Calculated properties

Crystal; Case; Theory; Remark; Result
a shorted capacitor of polar (Pca21) Hf0.5Zr0.5O2 (001) between W(110) electrodes; 8 cation planes thick, ordered alloy, bcc W strained to fit the film, abrupt single-domain model, polarization counted from cubic fluorite, with 1 O removed for each outermost cation at its top interface; TASK on r2SCAN+rVV10 geometries; not checked against measurements; shift in the average of the top and bottom electron barriers on switching the polarization from down to up -0.94 eV
a shorted capacitor of polar (Pca21) Hf0.5Zr0.5O2 (111) between Ru(0001) electrodes; 6 cation planes thick, ordered alloy, hcp Ru strained to fit the film, abrupt single-domain model, polarization counted from cubic fluorite, with 1 O added for each outermost cation at its top interface; PBEsol on r2SCAN+rVV10 geometries; not checked against measurements; "shift in the average of the top and bottom electron barriers on switching the polarization from down to up -0.06 eV; excess energy of the P↑ state over the P↓ state -0.48 J/m2"
orthorhombic (Pca2_1) Hf0.5Zr0.5O2(001) ferroelectric capacitor with Mo(110) electrodes at zero bias; 8 cation planes thick, ordered alloy, bcc Mo strained to fit the film, abrupt single-domain model, polarization counted from cubic fluorite, with 1 O added for each outermost cation at its top interface; LDA on r2SCAN+rVV10 geometries; not checked against measurements; "shift in the average of the top and bottom electron barriers on switching the polarization from down to up -0.07 eV; excess energy of the P↑ state over the P↓ state -0.35 J/m2"
w-Al0.67Sc0.33N(0001) capacitor (Pt(111) electrodes, shorted, V = 0); 8 cation planes thick, ordered alloy with zigzag chains of the rarer cation, fcc Pt strained to fit the film, abrupt single-domain model, with 1/3 N removed for each outermost cation at its top interface; TASK on r2SCAN+rVV10 geometries; not checked against measurements; shift in the average of the top and bottom electron barriers on switching the polarization from down to up -1.03 eV
tetragonal PbTiO3(001) thin film (space group P4mm) with platinum (001) top and bottom electrodes shorted together; 17 cation planes thick, ending in PbO, fcc Pt strained to fit the film, abrupt single-domain model, with Ca in place of all the outermost cations at its top interface; PBEsol on r2SCAN+rVV10 geometries; "not checked against measurements; carriers spilled into the film in r2SCAN+rVV10, so barriers and fields reflect a pinned band edge, not the interface"; shift in the average of the top and bottom electron barriers on switching the polarization from down to up -0.79 eV
short-circuited TiN(111)/Hf0.5Zr0.5O2(001)/TiN(111) capacitor with a polar Pca2_1 film and Ti-terminated electrodes; 8 cation planes thick, ordered alloy, rock-salt TiN strained to fit the film, abrupt single-domain model, polarization counted from cubic fluorite, with 1 O removed for each outermost cation at its top interface; LDA on r2SCAN+rVV10 geometries; "not checked against measurements; a band edge is near the Fermi level in r2SCAN+rVV10, so carriers may spill into the film"; shift in the average of the top and bottom electron barriers on switching the polarization from down to up -0.21 eV
short-circuited SrRuO3/BaTiO3/SrRuO3 (001) capacitor with a tetragonal P4mm film and RuO2-terminated electrodes; 17 cation planes thick, ending in BaO, cubic perovskite SrRuO3 strained to fit the film, abrupt single-domain model, with Sr in place of all the outermost cations at its top interface; LDA on r2SCAN+rVV10 geometries; "not checked against measurements; sensitive to spin; a band edge may be pinned at the Fermi level"; shift in the average of the top and bottom electron barriers on switching the polarization from down to up -0.03 eV